DFT results

When the (1 0 0) surface plane of ordered Rb0.5K0.5BiO2 in C2 (16.3 Å thick layer) is calculated with r²SCAN, the surface energy is 0.46 J/m². When the (1 1 0) surface plane of Ag2AlLa8 in C2/m (4.9 Å thick layer) is calculated with HSE (remark: doubtful: it includes the strain energy of another functional's geometry), the surface energy is 0.77 J/m². When the (1 0 0) surface plane of As2HfNi7 in I4/mmm (5.6 Å thick layer) is calculated with GGA-PBEsol, the surface energy is 1.89 J/m². We ran HSE on the (0001) surface plane of Al2Pt3 in P63/mmc (13.0 Å thick layer) (remark: doubtful: it includes the strain energy of another functional's geometry) and found that its surface energy is 1.16 J/m². We ran HSE on the (0 1 0) surface plane of ordered Mg0.5Cd0.5Se0.5Te0.5 in Cc (8.8 Å thick layer) and found that its surface energy is 0.31 J/m². We ran WC on the (1 1 0) surface plane of InRu2Ta in Fm-3m (8.9 Å thick layer) (remark: doubtful: it includes the strain energy of another functional's geometry) and found that its surface energy is 2.38 J/m². We ran r²SCAN on the (1 1 0) surface plane of ordered Ta0.5Nb0.5W0.5Mo0.5 in F-43m (6.8 Å thick layer) and found that its surface energy is 2.98 J/m². When the (11-20) surface of MgYAlGe2 in P3m1 (8.5 Å film) is calculated with PET-OMat-S (machine-learned potential), the surface energy is 0.89 J/m². We ran EAM (force field) on the (0 0 1) surface plane of Mo5Ta6W in Immm (20.3 Å thick layer) and found that its surface energy is 2.11 J/m². We ran HSE on the (100) surface of RbKSb2S4 in C2 (7.6 Å film) and found that its surface energy is 0.17 J/m². When the (1 0 0) surface plane of ordered Cd0.8Zn0.2Se0.2Te0.8 in I-4m2 (9.0 Å thick layer) is calculated with HSE, the surface energy is 0.24 J/m². We ran PET-MAD-S 1.6 (machine-learned potential) on the (1 0 0) surface plane of Nb2Si in I4/mcm (9.2 Å thick layer) and found that its surface energy is 3.22 J/m². When the (010) surface of Al2Te3 in Cc (19.0 Å film) is calculated with DFT-LDA (remark: doubtful: it includes the strain energy of another functional's geometry), the surface energy is 0.45 J/m². When the (100) surface of Zr2AuGe2 in P4/mbm (13.6 Å film) is calculated with GGA-PBEsol, the surface energy is 1.75 J/m². We ran optB88-vdW on the (1 1 0) surface plane of AlMgNiRu in F-43m (8.4 Å thick layer) (remark: doubtful: it includes the strain energy of another functional's geometry) and found that its surface energy is 1.97 J/m². When the (1 1 0) surface plane of NbRhRuSc in F-43m (6.7 Å thick layer) is calculated with r²SCAN, the surface energy is 1.88 J/m². When the (10-10) surface of YNi4GaAl2 in R-3m (3.5 Å film) is calculated with GGA-PBEsol, the surface energy is 1.89 J/m². When the (101) surface of EuFe2P2 in I4/mmm (7.1 Å film) is calculated with r²SCAN, the surface energy is 1.21 J/m². When the (10-11) surface plane of ilmenite-type zinc metatitanate in R-3 (12.5 Å thick layer) is calculated with SevenNet-l3i5 (machine-learned potential), the surface energy is 0.90 J/m². We ran GAM on the (1 0 1) surface plane of Al2InNi3 in P4/mmm (11.1 Å thick layer) (remark: doubtful: it includes the strain energy of another functional's geometry) and found that its surface energy is 2.25 J/m². We ran GGA-PBEsol on the (1 1 0) surface plane of AuPdTi in I4mm (9.4 Å thick layer) and found that its surface energy is 1.66 J/m². When the (1 0 0) surface plane of Ag2GaS4Sr in I-42m (16.8 Å thick layer) is calculated with GGA-PBEsol (remark: doubtful: the cells may differ in a second way, such as a distortion that only some of them made, so their differences needn't come from the stated change), the surface energy is 0.45 J/m². When the (1 0 1) surface plane of CaCu4Zn2 in I4/mmm (7.8 Å thick layer) is calculated with PET-OMat-S (machine-learned potential), the surface energy is 1.20 J/m². We ran PET-OMAD-S (machine-learned potential) on the (1 0 0) surface plane of CaGaGeRh2 in P4/nmm (8.3 Å thick layer) and found that its surface energy is 1.29 J/m². We ran HISS on the (1 1 0) surface plane of CN3Nb2Ti2 in P4/mmm (6.5 Å thick layer) (remark: doubtful: it includes the strain energy of another functional's geometry) and found that its surface energy is 1.51 J/m². We ran GGA-PBEsol on the (1 1 0) surface plane of GaPd2Y in Pnma (7.6 Å thick layer) and found that its surface energy is 1.40 J/m². We ran GGA-PBEsol on the (1 1 0) surface plane of Ag4Cu in P4/mmm (4.0 Å thick layer) and found that its surface energy is 1.21 J/m². When the (10-10) surface of Ta2Co3Si in P63/mmc (12.5 Å film) is calculated with HISS (remark: doubtful: it includes the strain energy of another functional's geometry), the surface energy is 3.43 J/m². We ran HSE on the (1 0 0) surface plane of Ge2Nb2Ni in C2/m (17.1 Å thick layer) (remark: doubtful: it includes the strain energy of another functional's geometry) and found that its surface energy is 2.03 J/m². When the (0 1 0) surface plane of Se4Ti3 in C2/m (6.9 Å thick layer) is calculated with GGA-PBEsol, the surface energy is 0.91 J/m². We ran HSE on the (11-20) surface plane of AlB4Mg in P6/mmm (9.1 Å thick layer) (remark: doubtful: it includes the strain energy of another functional's geometry) and found that its surface energy is 2.77 J/m². When the (1 1 1) surface plane of Hf3Si in Pm-3m (7.3 Å thick layer) is calculated with GGA-PBEsol, the surface energy is 1.81 J/m².